Computed values

Within r2SCAN, an O atom (bonded to 2 Ga and 1 Zn; 3.51 Å from the defect) at interstitial H (charge +1; as a hydroxyl; nearest metals Zn at 2.4 Å, Ga at 2.5 Å, Ga at 2.8 Å, Ga at 2.8 Å and Ga at 2.9 Å) in a-GaZnO (Ga:Zn = 2:1) (remark: such values missed their lab check; a learned potential made the glass; includes a lasting rearrangement of the glass) is found to have a quadrupole coupling C_Q of ¹⁷O of 2.19 MHz and a field-gradient asymmetry η of 0.59.